crystal & case & theory & remark & result \\
\hline
Si$_{0.5}$Ge$_{0.5}$(100)-(2×1):H (1 H per dimer atom) & reaction Mo(CO)6 → Mo(CO)5* + CO, surface cell area 1.22 nm², p = 10 Pa & transition-state theory on r2SCAN+rVV10 & this method missed its lab check on sticking probabilities; one random arrangement of the alloy & log10 of the net rate per site in s⁻¹, ignoring competing reactions (150 °C) -11.2; log10 of the net rate per site in s⁻¹, ignoring competing reactions (250 °C) -8.9; log10 of the net rate per site in s⁻¹, ignoring competing reactions (350 °C) -7.3; log10 of the net rate per site in s⁻¹, ignoring competing reactions (450 °C) -6.1 \\
bare α-Al2O3(0001) & ordered monolayer of the phosphonic acid C11H25O4P (R-PO(OH)2 → RPO3H* + H*, R = 11-hydroxyundecyl, H* on a surface anion) & r2SCAN+rVV10 on rev-vdW-DF2 geometries & not checked against measurements; a small difference, which magnifies errors; at one density or more, protons moved, so the layer isn't quite the equation's product; at one density or more, includes a rearrangement of the surface & reaction energy per added molecule (on going from 2.56 to 3.41 per nm², negative if favourable) -2.4 eV; reaction energy per added molecule (on going from 3.41 to 5.11 per nm², negative if favourable) -4.6 eV \\